Q: What does HISS give for Y2GaTe [Cmcm, No. 63]?
A: The electronic DOS in a window of about ±0.2 eV centered on the Fermi energy is 0.456 states/eV per atom.